Calculations on Cs4N3Cl3 [Cm] with PBEsol yield a mean first-shell distance ⟨R⟩ for the N site of 1.300 Å. Calculations on Ga7BN8 [Pm] with r2SCAN yield a mean first-shell distance ⟨R⟩ for the N site of 1.864 Å.